Relaxed structures from a DFT study of O on Sb's site at the Al core of the 90° Shockley partial in AlSb (F-43m)

They can include metastable forms and reference structures, such as a clean host or a free molecule. Learned potentials proposed many of the starting structures, and made any amorphous part.

The host after the guest has left (288 Al and 288 Sb atoms), relaxed in r2SCAN:
576
Lattice="21.3824 -21.4636 0.0156 23.9224 21.4636 -0.0279 0 0 17.4789" pbc="T T T"
Sb 19.558 -11.169 0.015
Al 22.087 -10.288 0.012
Al 29.583 -10.322 0.005
Sb 29.565 -7.67 0.02
Sb 22.109 -7.607 0.036
Al 32.071 -6.832 0.041
Al 17.059 -6.676 0.038
Al 24.636 -6.717 0.028
Sb 32.099 -4.203 0.036
Sb 24.754 -4.038 0.042
Sb 39.424 -4.041 0.037
Al 27.281 -3.121 0.026
Sb 34.174 -0.651 0.004
Sb 27.67 -0.462 0.001
Sb 30.699 3.059 -0.006
Sb 38.595 3.08 0.006
Sb 15.669 3.276 0.036
Al 25.598 4.024 0.031
Sb 33.341 6.595 0.011
Sb 25.707 6.702 0.019
Sb 18.224 6.757 0.043
Al 35.879 7.544 -0.009
Al 20.727 7.635 0.028
Al 28.248 7.578 0.008
Al 13.234 7.678 0.018
Sb 13.215 10.313 0.013
Sb 20.728 10.301 0.019
Sb 28.273 10.264 -0.006
Al 30.808 11.148 -0.007
Al 15.722 11.181 0.043
Al 23.234 11.191 0.001
Sb 23.175 13.865 -0.013
Al 18.155 14.761 0.016
Al 20.513 18.346 -0.017
Sb 17.162 -3.989 0.061
Al 34.556 -3.252 0.095
Al 19.754 -3.124 0.062
Sb 20.181 -0.467 0.131
Al 38.998 0.395 0.104
Al 22.711 0.455 0.07
Sb 23.055 3.121 0.051
Al 33.325 3.872 0.051
Al 18.164 4.102 0.057
Sb 15.675 13.831 0.067
Al 15.128 0.695 0.469
Al 12.716 0.698 1.478
Sb 7.683 -0.458 1.997
Al 13.226 -6.565 2.146
Sb 5.453 -4.044 2.147
Sb 13.25 -3.826 2.094
Al 7.975 -3.137 2.122
Al 5.093 0.439 2.076
Al 42.842 0.472 2.119
Sb 4.669 3.1 2.121
Sb 12.021 3.235 2.05
Al 7.153 4.01 2.093
Al 9.504 7.623 2.132
Al 29.483 14.738 2.144
Al 24.283 18.331 2.134
Sb 23.998 21.008 2.085
Sb 18.512 -18.32 2.174
Al 21.022 -17.426 2.161
Sb 28.412 -14.784 2.155
Sb 20.888 -14.75 2.177
Al 15.754 -13.883 2.183
Al 23.401 -13.868 2.168
Sb 15.74 -11.17 2.178
Sb 23.343 -11.192 2.192
Sb 30.841 -11.19 2.184
Al 10.695 -10.27 2.186
Al 18.282 -10.276 2.203
Al 25.855 -10.306 2.188
Al 33.351 -10.329 2.215
Sb 33.332 -7.696 2.209
Sb 10.697 -7.554 2.163
Sb 18.308 -7.583 2.23
Sb 25.863 -7.631 2.209
Al 20.857 -6.708 2.226
Al 28.371 -6.733 2.204
Sb 28.459 -4.061 2.209
Al 30.971 -3.179 2.199
Al 23.533 -3.128 2.231
Al 38.206 -3.043 2.211
Sb 31.304 -0.513 2.184
Sb 37.568 -0.463 2.176
Al 26.431 0.453 2.188
Sb 26.844 3.114 2.213
Al 37.21 3.871 2.192
Al 21.837 4.035 2.234
Al 29.437 3.97 2.192
Al 14.446 4.235 2.151
Sb 37.148 6.598 2.171
Sb 21.942 6.71 2.214
Sb 29.515 6.663 2.189
Sb 14.484 6.859 2.217
Al 32.079 7.519 2.202
Al 24.46 7.607 2.2
Al 17 7.665 2.217
Sb 32.093 10.234 2.176
Sb 16.984 10.311 2.217
Sb 24.482 10.285 2.187
Al 19.481 11.202 2.199
Al 27.004 11.17 2.174
Sb 19.422 13.864 2.188
Sb 26.96 13.851 2.157
Al 21.917 14.761 2.172
Sb 21.795 17.429 2.152
Al 35.801 -6.744 2.262
Sb 35.77 -4.088 2.302
Sb 20.977 -4.025 2.255
Al 15.911 -3.089 2.259
Sb 23.876 -0.46 2.267
Al 19.034 0.47 2.334
Sb 34.581 2.966 2.266
Sb 19.317 3.137 2.251
Sb 16.5 -0.452 2.432
Al 33.923 0.333 2.43
Sb 11.644 -0.365 3.862
Sb 3.835 -0.478 4.242
Al 39.067 0.418 4.158
Al 8.933 0.477 4.161
Al 10.824 4.129 4.242
Sb 22.291 -18.339 4.343
Al 24.792 -17.448 4.324
Sb 24.655 -14.777 4.349
Al 27.154 -13.89 4.341
Sb 14.483 -7.518 4.345
Al 9.384 -6.687 4.345
Sb 9.32 -3.99 4.317
Al 4.144 -3.155 4.327
Al 11.861 -3.047 4.276
Sb 41.629 -0.447 4.293
Al 30.072 0.426 4.307
Al 1.293 0.457 4.289
Sb 8.398 3.115 4.282
Al 41.124 4.042 4.325
Sb 10.759 6.775 4.32
Sb 30.779 13.849 4.33
Al 25.683 14.742 4.342
Sb 25.56 17.417 4.32
Al 20.542 18.345 4.335
Sb 17.083 -14.737 4.362
Al 19.61 -13.85 4.363
Sb 11.956 -11.209 4.369
Sb 19.561 -11.167 4.384
Sb 27.089 -11.224 4.369
Al 22.09 -10.289 4.38
Al 29.585 -10.329 4.367
Al 14.474 -10.238 4.36
Sb 29.567 -7.68 4.382
Sb 22.11 -7.61 4.406
Al 32.083 -6.877 4.386
Al 17.048 -6.669 4.422
Al 24.637 -6.722 4.397
Sb 32.077 -4.253 4.36
Sb 39.459 -4.05 4.355
Sb 24.746 -4.045 4.415
Al 19.734 -3.111 4.445
Al 27.273 -3.142 4.394
Sb 27.553 -0.471 4.404
Sb 23.039 3.12 4.424
Sb 30.676 3.06 4.4
Sb 38.615 3.089 4.351
Sb 15.607 3.315 4.391
Al 33.324 3.866 4.448
Al 25.588 4.021 4.394
Al 18.154 4.103 4.425
Sb 33.337 6.589 4.409
Sb 25.702 6.701 4.385
Sb 18.206 6.759 4.409
Al 35.879 7.537 4.355
Al 20.719 7.625 4.396
Al 28.243 7.58 4.366
Al 13.245 7.674 4.403
Sb 13.22 10.313 4.398
Sb 20.723 10.291 4.38
Sb 28.272 10.267 4.358
Al 15.731 11.169 4.401
Al 23.23 11.183 4.373
Al 30.808 11.153 4.35
Sb 15.692 13.817 4.401
Sb 23.175 13.856 4.356
Al 18.171 14.752 4.371
Sb 17.14 -3.973 4.468
Al 34.511 -3.301 4.524
Al 22.668 0.458 4.473
Sb 20.096 -0.445 4.573
Al 15.638 0.708 4.618
Sb 34.069 -0.681 5.01
Al 12.042 0.694 6.228
Sb 31.425 -0.662 6.317
Sb 7.606 -0.471 6.309
Sb 38.017 -0.475 6.428
Al 5.046 0.44 6.412
Sb 23.997 21.01 6.447
Sb 18.496 -18.319 6.541
Al 21.014 -17.428 6.531
Sb 20.882 -14.751 6.547
Sb 28.41 -14.772 6.523
Al 23.397 -13.871 6.538
Al 15.803 -13.834 6.55
Sb 15.76 -11.135 6.549
Sb 10.68 -7.571 6.538
Al 13.209 -6.598 6.53
Sb 5.441 -4.057 6.518
Sb 13.213 -3.868 6.497
Al 30.969 -3.282 6.536
Al 38.236 -3.157 6.541
Al 7.957 -3.143 6.493
Al 42.839 0.477 6.466
Sb 4.667 3.105 6.485
Sb 12.017 3.299 6.478
Al 7.146 4.024 6.474
Al 37.317 3.997 6.547
Sb 37.208 6.687 6.538
Al 9.502 7.635 6.507
Sb 32.08 10.252 6.541
Al 27 11.155 6.545
Sb 19.428 13.837 6.542
Sb 26.953 13.838 6.529
Al 29.476 14.724 6.515
Al 21.917 14.754 6.54
Sb 21.8 17.424 6.518
Al 24.286 18.331 6.503
Sb 23.341 -11.195 6.562
Sb 30.842 -11.177 6.554
Al 10.689 -10.283 6.553
Al 18.298 -10.258 6.572
Al 25.855 -10.312 6.558
Al 33.347 -10.304 6.594
Sb 33.334 -7.662 6.592
Sb 18.317 -7.569 6.602
Sb 25.864 -7.64 6.578
Al 28.375 -6.759 6.572
Al 35.843 -6.82 6.617
Al 20.865 -6.701 6.594
Sb 35.816 -4.177 6.647
Sb 28.449 -4.095 6.576
Sb 20.979 -4.021 6.623
Al 23.534 -3.128 6.604
Al 15.833 -3.046 6.636
Al 26.404 0.467 6.599
Sb 19.266 3.135 6.633
Sb 26.819 3.124 6.585
Sb 34.774 3.063 6.645
Al 21.809 4.022 6.606
Al 29.396 4.003 6.555
Al 14.508 4.164 6.646
Sb 21.925 6.701 6.587
Sb 29.496 6.686 6.558
Sb 14.48 6.801 6.591
Al 16.99 7.645 6.602
Al 24.45 7.594 6.571
Al 32.055 7.551 6.563
Sb 16.977 10.296 6.586
Sb 24.475 10.273 6.559
Al 19.48 11.178 6.566
Sb 23.861 -0.46 6.654
Al 18.768 0.491 6.726
Al 35.554 0.475 6.885
Sb 16.042 -0.357 6.986
Sb 11.19 -0.47 8.408
Al 8.665 0.45 8.55
Sb 3.823 -0.477 8.61
Al 30.347 0.434 8.611
Al 39.167 0.433 8.623
Sb 22.292 -18.339 8.709
Al 24.792 -17.443 8.693
Sb 24.663 -14.769 8.717
Sb 17.082 -14.739 8.737
Al 19.61 -13.85 8.737
Al 27.162 -13.871 8.714
Sb 11.959 -11.198 8.742
Sb 27.11 -11.199 8.739
Al 22.092 -10.285 8.75
Al 29.609 -10.287 8.741
Al 14.478 -10.235 8.736
Sb 14.486 -7.519 8.723
Al 9.355 -6.721 8.723
Sb 39.477 -4.105 8.71
Sb 9.264 -4.037 8.697
Al 4.136 -3.156 8.7
Al 11.79 -3.098 8.658
Sb 27.743 -0.464 8.693
Sb 41.69 -0.457 8.675
Al 1.277 0.453 8.662
Sb 8.361 3.116 8.66
Sb 30.711 3.092 8.709
Sb 38.612 3.083 8.738
Al 41.13 4.04 8.712
Al 10.787 4.141 8.693
Sb 33.338 6.63 8.741
Sb 10.741 6.784 8.695
Al 28.236 7.569 8.75
Al 35.884 7.552 8.721
Sb 28.261 10.254 8.735
Al 30.795 11.136 8.729
Al 23.227 11.182 8.744
Sb 30.755 13.825 8.707
Sb 23.17 13.855 8.729
Al 18.185 14.703 8.73
Al 25.679 14.74 8.713
Sb 25.553 17.416 8.693
Al 20.551 18.325 8.707
Sb 19.563 -11.166 8.754
Sb 22.117 -7.604 8.773
Sb 29.62 -7.622 8.757
Al 24.646 -6.714 8.764
Al 32.131 -6.744 8.77
Al 17.044 -6.648 8.782
Sb 32.189 -4.075 8.762
Sb 24.769 -4.034 8.778
Sb 17.121 -3.95 8.819
Al 19.716 -3.112 8.802
Al 27.303 -3.125 8.757
Al 22.604 0.459 8.816
Sb 23.023 3.117 8.793
Sb 15.646 3.24 8.849
Al 33.33 3.924 8.773
Al 25.576 4.018 8.772
Al 18.14 4.091 8.837
Sb 18.207 6.748 8.791
Sb 25.692 6.696 8.76
Al 20.713 7.626 8.775
Al 13.24 7.656 8.773
Sb 13.22 10.295 8.754
Sb 20.719 10.293 8.758
Al 15.731 11.15 8.777
Sb 15.696 13.797 8.791
Al 34.72 -3.282 8.885
Sb 20.014 -0.44 8.89
Sb 35.283 -0.672 9.326
Al 14.97 0.702 9.37
Al 12.562 0.676 10.377
Sb 37.871 -0.65 10.689
Sb 7.51 -0.489 10.75
Al 4.981 0.432 10.818
Sb 12.006 3.255 10.844
Sb 23.99 21.009 10.837
Sb 18.514 -18.318 10.914
Al 21.028 -17.425 10.902
Sb 28.399 -14.774 10.897
Sb 20.891 -14.748 10.915
Al 15.759 -13.882 10.921
Al 23.404 -13.865 10.907
Sb 15.743 -11.17 10.92
Sb 23.35 -11.188 10.928
Sb 30.833 -11.182 10.925
Al 10.692 -10.272 10.926
Al 18.283 -10.269 10.937
Al 25.864 -10.298 10.926
Al 33.342 -10.327 10.947
Sb 33.325 -7.689 10.945
Sb 10.689 -7.56 10.909
Sb 25.88 -7.623 10.944
Al 28.389 -6.719 10.938
Al 13.217 -6.563 10.896
Sb 5.421 -4.067 10.893
Sb 28.489 -4.046 10.943
Sb 13.236 -3.828 10.862
Al 38.257 -3.288 10.917
Al 7.932 -3.152 10.878
Al 31.009 -3.169 10.948
Sb 31.327 -0.497 10.871
Al 26.49 0.444 10.903
Al 42.833 0.477 10.875
Sb 4.646 3.103 10.864
Sb 26.849 3.109 10.939
Al 37.199 3.882 10.913
Al 7.127 4.021 10.856
Al 29.442 3.958 10.935
Sb 37.148 6.606 10.903
Sb 29.515 6.653 10.924
Al 32.071 7.533 10.94
Al 9.491 7.633 10.887
Al 24.448 7.598 10.946
Sb 32.087 10.24 10.913
Sb 24.471 10.276 10.932
Al 19.481 11.192 10.946
Al 26.994 11.156 10.918
Sb 26.943 13.836 10.902
Sb 19.422 13.854 10.936
Al 29.464 14.718 10.891
Al 21.916 14.754 10.917
Sb 21.792 17.425 10.902
Al 24.28 18.329 10.88
Sb 18.308 -7.572 10.961
Al 35.831 -6.86 11.015
Al 20.859 -6.699 10.956
Sb 20.978 -4.016 10.977
Al 23.537 -3.123 10.958
Al 15.882 -3.003 11.023
Sb 23.898 -0.456 10.959
Sb 34.55 3.038 11.002
Sb 19.3 3.119 11.016
Al 21.816 4.026 10.985
Al 14.454 4.211 10.997
Sb 21.929 6.704 10.961
Sb 14.481 6.84 10.972
Al 16.995 7.651 10.976
Sb 16.984 10.298 10.963
Sb 35.805 -4.225 11.088
Al 18.858 0.461 11.139
Al 33.82 0.444 11.217
Sb 16.299 -0.369 11.396
Sb 11.332 -0.387 12.584
Al 8.791 0.449 12.872
Al 11.808 -3.007 13.005
Sb 3.789 -0.485 13.018
Sb 41.508 -0.45 12.995
Al 38.905 0.442 13.021
Sb 8.372 3.108 13.021
Al 10.8 4.129 13.035
Sb 22.28 -18.341 13.089
Al 24.779 -17.446 13.071
Sb 24.65 -14.775 13.092
Sb 17.074 -14.748 13.103
Al 19.604 -13.857 13.1
Al 27.149 -13.884 13.088
Sb 11.961 -11.203 13.108
Sb 19.56 -11.171 13.116
Sb 27.088 -11.217 13.111
Al 22.09 -10.289 13.115
Al 29.582 -10.316 13.111
Al 14.477 -10.23 13.1
Sb 29.569 -7.665 13.125
Sb 22.113 -7.608 13.134
Sb 14.49 -7.512 13.084
Al 32.083 -6.849 13.127
Al 9.368 -6.696 13.09
Al 24.642 -6.717 13.129
Sb 32.096 -4.219 13.119
Sb 9.294 -4.009 13.062
Sb 24.76 -4.038 13.139
Al 4.125 -3.16 13.078
Al 27.29 -3.129 13.129
Sb 27.632 -0.464 13.128
Al 30.199 0.391 13.115
Al 1.253 0.451 13.06
Sb 30.688 3.057 13.144
Sb 38.578 3.109 13.086
Al 25.6 4.011 13.131
Al 41.117 4.028 13.065
Sb 33.332 6.627 13.148
Sb 25.707 6.692 13.122
Sb 10.743 6.777 13.064
Al 35.881 7.545 13.097
Al 20.713 7.628 13.146
Al 28.248 7.567 13.109
Al 13.23 7.679 13.144
Sb 13.21 10.316 13.129
Sb 20.719 10.296 13.133
Sb 28.27 10.254 13.098
Al 30.803 11.143 13.096
Al 23.225 11.184 13.118
Sb 30.768 13.835 13.073
Sb 23.166 13.857 13.107
Al 18.171 14.726 13.129
Al 25.674 14.739 13.088
Sb 25.543 17.414 13.07
Al 20.527 18.344 13.079
Al 17.053 -6.655 13.154
Sb 39.456 -4.074 13.152
Sb 17.147 -3.965 13.192
Al 34.547 -3.283 13.245
Al 19.74 -3.109 13.173
Al 22.697 0.45 13.176
Sb 23.056 3.115 13.155
Sb 15.638 3.24 13.177
Al 33.307 3.92 13.202
Al 18.131 4.087 13.191
Sb 18.211 6.747 13.162
Al 15.732 11.138 13.154
Sb 15.7 13.778 13.177
Sb 20.137 -0.45 13.27
Sb 34.129 -0.671 13.588
Al 15.051 0.661 13.662
Al 12.623 0.643 14.664
Sb 7.583 -0.472 15.08
Sb 13.247 -3.815 15.21
Al 7.951 -3.138 15.235
Sb 31.476 -0.652 15.224
Al 5.041 0.435 15.17
Al 42.721 0.457 15.227
Sb 4.656 3.101 15.227
Sb 12.025 3.222 15.185
Al 7.137 4.016 15.209
Al 9.495 7.636 15.248
Sb 23.921 21.013 15.203
Sb 18.477 -18.327 15.286
Al 20.999 -17.436 15.274
Sb 20.872 -14.757 15.288
Sb 28.405 -14.779 15.264
Al 23.389 -13.875 15.281
Al 15.801 -13.833 15.294
Sb 23.335 -11.197 15.302
Sb 30.832 -11.179 15.295
Sb 15.762 -11.135 15.287
Al 10.697 -10.271 15.294
Al 18.301 -10.262 15.306
Al 25.849 -10.312 15.299
Al 33.337 -10.307 15.326
Sb 33.314 -7.67 15.33
Sb 10.699 -7.556 15.273
Sb 18.325 -7.577 15.328
Sb 25.855 -7.638 15.317
Al 20.87 -6.705 15.326
Al 28.365 -6.748 15.313
Al 13.224 -6.551 15.256
Sb 5.439 -4.061 15.259
Sb 28.442 -4.081 15.32
Sb 20.992 -4.027 15.347
Al 30.967 -3.268 15.312
Al 38.184 -3.164 15.324
Al 23.546 -3.129 15.332
Sb 37.933 -0.487 15.292
Al 26.44 0.457 15.32
Sb 26.835 3.119 15.322
Al 21.835 4.024 15.341
Al 29.413 3.99 15.312
Al 37.292 4.007 15.309
Al 14.46 4.207 15.323
Sb 21.942 6.703 15.324
Sb 29.506 6.678 15.301
Sb 37.206 6.695 15.281
Sb 14.483 6.838 15.329
Al 24.461 7.595 15.309
Al 32.061 7.554 15.321
Al 16.994 7.657 15.342
Sb 16.982 10.305 15.345
Sb 24.481 10.274 15.298
Sb 32.088 10.256 15.287
Al 19.478 11.198 15.318
Al 27.004 11.155 15.285
Sb 26.954 13.837 15.269
Sb 19.417 13.86 15.318
Al 29.475 14.722 15.257
Al 21.907 14.769 15.287
Sb 21.778 17.442 15.274
Al 24.268 18.339 15.25
Al 35.819 -6.816 15.363
Sb 35.768 -4.179 15.403
Al 15.896 -3.003 15.381
Sb 23.903 -0.465 15.355
Sb 19.318 3.122 15.365
Sb 34.757 3.086 15.359
Al 18.915 0.459 15.479
Al 35.463 0.484 15.517
Sb 16.354 -0.368 15.727
Sb 11.38 -0.382 16.931
Al 8.836 0.45 17.224
Sb 22.287 -18.343 17.449
Al 24.79 -17.454 17.434
Sb 14.491 -7.514 17.448
Sb 9.309 -4.005 17.422
Al 4.144 -3.149 17.438
Al 11.825 -3.005 17.358
Sb 3.845 -0.469 17.377
Al 30.271 0.391 17.405
Al 1.277 0.45 17.4
Sb 8.38 3.104 17.379
Al 10.807 4.123 17.358
Sb 10.749 6.771 17.423
Sb 30.776 13.841 17.445
Al 25.684 14.748 17.45
Sb 25.559 17.425 17.429
Sb 24.654 -14.781 17.46
Sb 17.076 -14.744 17.48
Al 19.603 -13.853 17.48
Al 27.154 -13.891 17.454
Sb 11.959 -11.202 17.482
Sb 27.088 -11.223 17.481
Al 14.476 -10.232 17.471
Al 9.377 -6.693 17.453
Sb 41.574 -0.448 17.454
Al 41.108 4.032 17.458
